Simulation summary

r2SCAN predicts that diffusion of the Sc self-interstitial along the Σ11 (113)[1-10] symmetric tilt grain boundary in L12 Al3Sc (remark: not checked against measurements; the defect's lowest form includes an antisite, and might come apart) has a segregation energy of the defect from the Al3Sc lattice interior (negative = trapped at the boundary) of -2.10 eV.
ωB97M-V//ωB97X-D3(BJ) predicts that the gas-phase dissociative ionization e⁻ + Sn(SiH3) → Sn⁺ + SiH3 + 2 e⁻ (remark: not checked against measurements) has a thermodynamic threshold energy at 0 K of 9.22 eV.
PBEsol gives antisite mixing between the sublattices of Al3Ru2 (space group I4/mmm, #139) (long-range atomic order 0.00, ordered limit 1, random limit 0) (remark: the lattice partly rebuilt itself on relaxing; a cell changed shape, which a film might not allow) a shortest Ru–Ru distance of 2.52 Å, a smallest separation between any ruthenium atom and its nearest aluminum neighbour of 2.35 Å and a shortest Al–Al distance of 2.44 Å.
r2SCAN+rVV10 on rev-vdW-DF2 geometries predicts that an ordered monolayer of the thiol C11H22S (R-SH → RS* + ½ H2, R = undec-10-enyl) on bare Cu(111) surface (3.64 × 10¹⁴ molecules/cm², 1 per cell) (remark: this kind of calculation missed its lab check; without the metal adatoms that real thiolates bind; such changes were mostly too negative) has a work function change upon coating of -0.81 eV.